* dmap adsorbed on Al-terminated θ-CuAl2(001) precovered with 2.7 dmap per nm², 1.83 nm² cell, dmap: 1-dimethylamino-2-propoxide: r2SCAN+rVV10//rev-vdW-DF2 (remark: the same calculation in rev-vdW-DF2 missed its lab check on clean surfaces; the surface itself rearranges; the layer rearranges into a higher form than its reference, and a lower one may exist; the search may have missed a lower arrangement of the layer) formation energy referenced to gas-phase CH4, H2O, NH3 and H2 4.50 eV
* otherwise clean GaAs(001)-β2(2×4), reaction AsH2* + H* → AsH* + H2(g) (elimination from an adsorbed fragment; the group's H leaves with the other site's H) at a threefold atom at the trench's edge and the dimer atom that it bears (Ga-AsH2 and As-H), 2.55 nm² cell: transition-state theory on HSE06-D3(BJ)//r2SCAN+rVV10 (remark: not checked against measurements) log₁₀ of the first-order rate constant for barrier crossing at 400 °C, in s⁻¹ -1.0, log₁₀ of the first-order rate constant for barrier crossing at 550 °C, in s⁻¹ 1.8, log₁₀ of the first-order rate constant for barrier crossing at 700 °C, in s⁻¹ 3.7
* amorphous In-Ga oxide (In:Ga = 1:1), In atom (bonded to 5 O at 2.05 to 2.20 Å), defect-free, quenched sample 2: LAK on r2SCAN geometries (remark: such values missed their lab check, which had only other elements; a learned potential made the glass) C_Q(¹¹⁵In) -143 MHz
* the reaction cyclo[C(C)CHCHCHCH]* + O* → cyclo[C(C)CCHCHCH]* + OH* on Rh(111): harmonic transition-state theory on rev-vdW-DF2 (remark: this method missed its lab check on barriers) lg(k_f/s⁻¹) at 200 °C, site-normalised, unit coverages -3.6, lg(k_f/s⁻¹) at 300 °C, site-normalised, unit coverages -0.7, lg(k_f/s⁻¹) at 400 °C, site-normalised, unit coverages 1.5, log10 of the reverse rate constant in s⁻¹ at 300 °C, per site at unit coverages 6.0
* ZrO2/SiO2 on Si(001), O atom (bonded to 2 Si at 1.61 to 1.63 Å with an angle of 147°; 2.6 Å into the amorphous SiO2 from the Si/SiO2 interface at the channel's lower face) in a stack: HSE06 ΔSCF (remark: atoms' shifts narrowly missed their lab check; one small model of the interface) ΔE_B(O 1s) relative to the average inside the amorphous SiO2 on the upper channel face 0.00 eV
* β-Ga2O3, O vacancy complexed with a H interstitial defect (V_O–H_i), defect charge +1, O site with CN = 3, host d(O–Ga) = 1.84–1.94 Å: r²SCAN (remark: the H fills the vacancy) Bader charge on a single Ga atom at 1.7 Å from the defect centre 1.74 e, q_Bader(Ga) averaged over 2 atoms 2.2 Å from the defect center 1.94 e, Bader charge on a single O atom at 2.6 Å from the defect centre -1.30 e, q_Bader(O) averaged over 3 atoms 2.8 Å from the defect center -1.30 e, q_Bader(O) averaged over 3 atoms 2.9 Å from the defect center -1.29 e, q_Bader(O) averaged over 4 atoms 3.0 Å from the defect center -1.29 e
* wurtzite GaN with Ca replacing Ga at the 180° domain wall on (21-30), IDB*, kink density 1 per 2.5 cells, wall displacement via kink migration, charge -1, wall coverage one defect per 87 Å²: r2SCAN+rVV10 (remark: not checked against measurements; uncorrected for its images' field, which can attract the wall) migration barrier for the domain-wall step through the defect, easier direction 0.873 eV, migration barrier for the domain-wall step through the defect, harder direction 0.889 eV, overall energy barrier for the domain wall to pass the defect, easier direction 1.390 eV, ΔE_barrier for the DW to pass the defect, overall, harder direction 1.475 eV
* one Ag atom on free-standing pristine monolayer 1T-HfS2, where it lands, in a periodic sheet of 48 atoms: r2SCAN+rVV10 (remark: the spin state depends on the k-mesh) E_HOMO vs. vacuum level on the side with the atom -4.69 eV, LUMO energy relative to the vacuum level on the atom's side -4.62 eV